Simulation summary

Compound	Space group	Functional	Result
MgNiPdZn	I-4m2	r2SCAN	magnitude of e²qQ/h at the Ni site 9.42 MHz; maximum nickel nuclear quadrupole resonance (NQR) frequency 4.71 MHz; principal EFG component V_zz at the Pd site 4.49 ×10²¹ V/m²; EFG asymmetry (Pd) 0.00; magnitude of e²qQ/h at the Pd site 71.6 MHz; maximum palladium nuclear quadrupole resonance (NQR) frequency 21.5 MHz
LaPdSbH	No. 156	r2SCAN	magnitude of e²qQ/h at the Pd site 46.4 MHz; maximum palladium nuclear quadrupole resonance (NQR) frequency 13.9 MHz; principal EFG component V_zz at the Sb site -7.86 ×10²¹ V/m²; EFG asymmetry (Sb) 0.00; magnitude of e²qQ/h at the Sb site 103 MHz; maximum antimony nuclear quadrupole resonance (NQR) frequency 31.0 MHz
SrCa2Mg3	No. 123	r2SCAN	magnitude of e²qQ/h at the Ca site 0.300 MHz; maximum calcium nuclear quadrupole resonance (NQR) frequency 0.064 MHz
KV2IO8	No. 12	r2SCAN	magnitude of e²qQ/h at the V site 3.41 MHz; maximum vanadium nuclear quadrupole resonance (NQR) frequency 0.689 MHz; principal EFG component V_zz at the I site -6.68 ×10²¹ V/m²; EFG asymmetry (I) 0.54; magnitude of e²qQ/h at the I site 111 MHz; maximum iodine nuclear quadrupole resonance (NQR) frequency 31.7 MHz
MnCuAu4	No. 123	r2SCAN	magnitude of e²qQ/h at the Cu site 1.00 MHz; maximum copper nuclear quadrupole resonance (NQR) frequency 0.500 MHz
HfNbAl6	P4/mmm	r2SCAN	magnitude of e²qQ/h at the Nb site 68.8 MHz; maximum niobium nuclear quadrupole resonance (NQR) frequency 11.5 MHz
Ba3Al(BO3)3	No. 148	r2SCAN	magnitude of e²qQ/h at the B site 2.70 MHz; maximum boron nuclear quadrupole resonance (NQR) frequency 1.35 MHz
La2Ni4AlSi	No. 164	r2SCAN	magnitude of e²qQ/h at the Al site 11.9 MHz; maximum aluminum nuclear quadrupole resonance (NQR) frequency 3.56 MHz; principal EFG component V_zz at the Si site 3.13 ×10²¹ V/m²; EFG asymmetry (Si) 0.00
K3CoO3	No. 176	r2SCAN+U	magnitude of e²qQ/h at the Co site 113 MHz; maximum cobalt nuclear quadrupole resonance (NQR) frequency 24.2 MHz; principal EFG component V_zz at the O site -3.19 ×10²¹ V/m²; EFG asymmetry (O) 0.43; magnitude of e²qQ/h at the O site 1.98 MHz; maximum oxygen nuclear quadrupole resonance (NQR) frequency 0.573 MHz
cesium manganese bromide	No. 194	r2SCAN+U+rVV10	magnitude of e²qQ/h at the Mn site 2.13 MHz; maximum manganese nuclear quadrupole resonance (NQR) frequency 0.639 MHz; principal EFG component V_zz at the Br site -12.0 ×10²¹ V/m²; EFG asymmetry (Br) 0.56; magnitude of e²qQ/h at the Br site 89.5 MHz; maximum bromine nuclear quadrupole resonance (NQR) frequency 47.1 MHz
NaCuPuTe3	Cmcm	r2SCAN+rVV10	magnitude of e²qQ/h at the Cu site 1.64 MHz; maximum copper nuclear quadrupole resonance (NQR) frequency 0.837 MHz
C16H13NO	No. 2	r2SCAN+rVV10	magnitude of e²qQ/h at the N site 3.09 MHz; maximum nitrogen nuclear quadrupole resonance (NQR) frequency 2.56 MHz
Ca2CuAuP2	No. 187	r2SCAN	magnitude of e²qQ/h at the Cu site 49.8 MHz; maximum copper nuclear quadrupole resonance (NQR) frequency 24.9 MHz
Hf4PtGa	No. 124	r2SCAN	magnitude of e²qQ/h at the Ga site 30.1 MHz; maximum gallium nuclear quadrupole resonance (NQR) frequency 15.0 MHz
BaV2SiO8	P-3	r2SCAN	magnitude of e²qQ/h at the V site 1.53 MHz; maximum vanadium nuclear quadrupole resonance (NQR) frequency 0.327 MHz; principal EFG component V_zz at the Si site -0.21 ×10²¹ V/m²; EFG asymmetry (Si) 0.00
CoNiGe	No. 62	r2SCAN	magnitude of e²qQ/h at the Ni site 7.68 MHz; maximum nickel nuclear quadrupole resonance (NQR) frequency 4.28 MHz; principal EFG component V_zz at the Ge site 7.94 ×10²¹ V/m²; EFG asymmetry (Ge) 0.11; magnitude of e²qQ/h at the Ge site 37.6 MHz; maximum germanium nuclear quadrupole resonance (NQR) frequency 6.27 MHz
CaIrZn2	Cmcm	r2SCAN	magnitude of e²qQ/h at the Zn site 15.2 MHz; maximum zinc nuclear quadrupole resonance (NQR) frequency 4.54 MHz
Hf4CoRh3	No. 139	r2SCAN	magnitude of e²qQ/h at the Co site 5.76 MHz; maximum cobalt nuclear quadrupole resonance (NQR) frequency 1.23 MHz
HfTaW14	No. 65	r2SCAN	magnitude of e²qQ/h at the Ta site 328 MHz; maximum tantalum nuclear quadrupole resonance (NQR) frequency 67.2 MHz
HfNbCu	No. 129	r2SCAN	magnitude of e²qQ/h at the Nb site 39.1 MHz; maximum niobium nuclear quadrupole resonance (NQR) frequency 6.52 MHz; principal EFG component V_zz at the Cu site -0.37 ×10²¹ V/m²; EFG asymmetry (Cu) 0.00; magnitude of e²qQ/h at the Cu site 1.95 MHz; maximum copper nuclear quadrupole resonance (NQR) frequency 0.975 MHz
MgGaAlO4	No. 91	r2SCAN	magnitude of e²qQ/h at the Ga site 8.58 MHz; maximum gallium nuclear quadrupole resonance (NQR) frequency 4.88 MHz; principal EFG component V_zz at the Al site -0.28 ×10²¹ V/m²; EFG asymmetry (Al) 0.88; magnitude of e²qQ/h at the Al site 0.995 MHz; maximum aluminum nuclear quadrupole resonance (NQR) frequency 0.268 MHz
Mg2ZrNbN4	P2/m	r2SCAN	magnitude of e²qQ/h at the Nb site 20.3 MHz; maximum niobium nuclear quadrupole resonance (NQR) frequency 3.30 MHz
TlInZrCl6	No. 163	r2SCAN+rVV10	magnitude of e²qQ/h at the Cl site 10.2 MHz; maximum chlorine nuclear quadrupole resonance (NQR) frequency 5.71 MHz
Cs3InAs2	No. 72	r2SCAN+rVV10	magnitude of e²qQ/h at the As site 123 MHz; maximum arsenic nuclear quadrupole resonance (NQR) frequency 61.8 MHz
ZrNb2Mo	No. 123	r2SCAN	magnitude of e²qQ/h at the Nb site 17.3 MHz; maximum niobium nuclear quadrupole resonance (NQR) frequency 2.88 MHz; principal EFG component V_zz at the Mo site 1.17 ×10²¹ V/m²; EFG asymmetry (Mo) 0.00; magnitude of e²qQ/h at the Mo site 0.624 MHz; maximum molybdenum nuclear quadrupole resonance (NQR) frequency 0.187 MHz
LiEuB3S6	No. 9	r2SCAN	magnitude of e²qQ/h at the Eu site 123 MHz; maximum europium nuclear quadrupole resonance (NQR) frequency 33.3 MHz
ordered Mg2PdIn0.5Ga0.5	No. 187	r2SCAN	magnitude of e²qQ/h at the Ga site 53.3 MHz; maximum gallium nuclear quadrupole resonance (NQR) frequency 26.7 MHz
Ni8Al2As	No. 71	r2SCAN	magnitude of e²qQ/h at the As site 76.4 MHz; maximum arsenic nuclear quadrupole resonance (NQR) frequency 38.2 MHz
Ca2MnFeO5	Pnma	r2SCAN+U	magnitude of e²qQ/h at the Mn site 22.3 MHz; maximum manganese nuclear quadrupole resonance (NQR) frequency 6.38 MHz; principal EFG component V_zz at the Fe site -8.46 ×10²¹ V/m²; EFG asymmetry (Fe) 0.26
BaTi2As2	I4/mmm	r2SCAN	magnitude of e²qQ/h at the Ti site 26.8 MHz; maximum titanium nuclear quadrupole resonance (NQR) frequency 5.74 MHz; principal EFG component V_zz at the As site 3.61 ×10²¹ V/m²; EFG asymmetry (As) 0.05; magnitude of e²qQ/h at the As site 27.2 MHz; maximum arsenic nuclear quadrupole resonance (NQR) frequency 13.6 MHz
SrIn5Ga	No. 123	r2SCAN	magnitude of e²qQ/h at the Ga site 2.46 MHz; maximum gallium nuclear quadrupole resonance (NQR) frequency 1.23 MHz
BaMn4O8	No. 87	r2SCAN+U	magnitude of e²qQ/h at the Mn site 10.1 MHz; maximum manganese nuclear quadrupole resonance (NQR) frequency 2.87 MHz